Calculated properties

Formula  Space group  Case  Functional  Remark  Result
Sr4Ti5Si4O22  C2/m  -  r2SCAN  -  rms displacement u<sub>rms</sub> of Si along [100] at T = 298 K 0.063 angstrom; RMS atomic displacement (Si, b axis, 298 K) 0.064 angstrom; root-mean-square displacement of silicon along the c axis at 298 K 0.061 angstrom; rms displacement u<sub>rms</sub> of O along [100] at T = 298 K 0.088 angstrom; RMS atomic displacement (O, b axis, 298 K) 0.083 angstrom; root-mean-square displacement of oxygen along the c axis at 298 K 0.083 angstrom
FeAs<sub>2</sub>O<sub>6</sub>  C2/m, monoclinic  at 300 K  r2SCAN+U  -  phonon frequency below which 50% of the heat is carried 101 1/cm; phonon frequency below which 90% of the heat is carried 288 1/cm
manganous ferrocyanide  P-31m, trigonal  at 300 K  r2SCAN  -  phonon frequency below which 50% of the heat is carried 56 1/cm; phonon frequency below which 90% of the heat is carried 146 1/cm
BaAgSF  P4/nmm, tetragonal  conduction electrons  HSE06 + SOC  -  thermopower at 900 K for a doping level of 1e+18 cm⁻³ -524 μV K⁻¹; thermopower at 900 K for a doping level of 1e+19 cm⁻³ -328 μV K⁻¹; thermopower at 900 K for a doping level of 1e+20 cm⁻³ -149 μV K⁻¹
CaRu<sub>2</sub>P<sub>2</sub>  I4/mmm, tetragonal  -  r2SCAN + SOC  The undoped crystal's own electrons and holes change the coefficient by 10 μV/K or more up to 10²¹ per cm³ at 300 K, up to 10²¹ at 600 K and up to 10²¹ at 900 K, and the second set's often at heavier doping and lower temperature too. Those values, of which some even have their sign reversed, hang on the overlap, and on giving electrons and holes the same relaxation time. r2SCAN can close a real gap. HSE06 gives these bands no gap  intrinsic electron or hole concentration at room temperature 5e+21 cm⁻³; intrinsic electron or hole concentration at 600 K 5e+21 cm⁻³; intrinsic electron or hole concentration at 900 K 5.1e+21 cm⁻³
Al2SbP  I-42d  -  r2SCAN and r2SCAN+rVV10  -  max. polar LO freq. 452 1/cm
alpha-Ca(BH4)2  Fddd  -  r2SCAN  has imaginary modes  high-frequency dielectric constant 2.64; phonon contribution to the static permittivity 2.94; RI 1.63; optical birefringence 0.040; sub-gap reflectivity R 0.057; electronic part of the polarisability (α<sub>el</sub>) 8.81 Å³ per formula unit
AgZn<sub>2</sub>GaTe<sub>4</sub>  I-42m, tetragonal  p-type transport  HSE06 + SOC  -  thermopower at 600 K for a doping level of 1e+18 cm⁻³ 548 μV K⁻¹; thermopower at 600 K for a doping level of 1e+19 cm⁻³ 352 μV K⁻¹; thermopower at 600 K for a doping level of 1e+20 cm⁻³ 170 μV K⁻¹; thermopower at 600 K for a doping level of 1e+21 cm⁻³ 58 μV K⁻¹